| Compound | Space group | Method | Result |
|---|---|---|---|
| KNaTl2Cl8 | I-4 | r2SCAN+rVV10 | mean Bader charge (K) 0.86 e; mean Bader charge (Na) 0.91 e; mean Bader charge (Tl) 1.37 e; mean Bader charge (Cl) -0.56 e |
| Aurivillius-phase Nb$_{2}$Bi$_{2}$PbO$_{9}$ | Cmc2$_{1}$ | DFT-r2SCAN | mean Bader charge (Pb) 1.45 e; mean Bader charge (Bi) 1.98 e; mean Bader charge (Nb) 2.85 e; mean Bader charge (O) -1.24 e |